Calculated properties

formula & space group & system & functional & remark & energy of substitution [eV] \\
\hline
Si & - & Cd at a substitutional site, substitution level 1/54 & r2SCAN+rVV10 & doubtful & 2.35 \\
InGa2As3 & P1 & Pb substituting for In, 1 in 6 & HSE06 & doubtful: it includes the strain energy of another functional's geometry & 1.76 \\
N4 Nb1 Zr3 & R-3m & Ta substitutional on Nb, substitution level 1/4 & r²SCAN & - & 0.12 \\
Mo1 Nb1 Se6 W1 & Cm & Bi substitutional on Se (site 3 of 6), substitution level 1/18 & HSE06+D3(BJ) & doubtful: it includes the strain energy of another functional's geometry & 2.16 \\
Cu6 Zn1 & R-3 & Li substitutional on Zn, substitution level 1/4 & HSE06 & - & 0.17 \\
ordered In$_{0.75}$Al$_{0.25}$As & Amm2 & Ga substitutional on In (site 1 of 2), substitution level 1/12 & HSE06 & doubtful: it includes the strain energy of another functional's geometry & -0.14 \\
Ta5Al3 & Fmmm & Sc substituting for Ta (14-fold site), 1 in 20 & r2SCAN+rVV10+SOC & doubtful: it includes the strain energy of another functional's geometry & 0.56 \\
Ag1 Au3 La2 Si4 & P-4m2 & Pd substitutional on Au (5-fold site), substitution level 1/12 & HSE06 & - & -1.14 \\
L12 Fe$_{3}$Pt & Pm-3m & Ni substitutional on Pt, substitution level 1/8 & r2SCAN+rVV10 & - & 0.79 \\
Cr1 F5 Mn1 & C2/c & Al substitutional on Mn, substitution level 1/4 & PBEsol & - & -2.72 \\
Al2 C1 N1 Nb4 & P-3m1 & Ti substitutional on Nb (next to 3 C), substitution level 1/16 & PET-OMAD-S (machine-learned potential) & - & -0.56 \\
NbSe2Br2 & C2/m & Te substituting for Se (site 1 of 2), 1 in 20 & vdW-DF-cx & doubtful: it includes the strain energy of another functional's geometry & 0.51 \\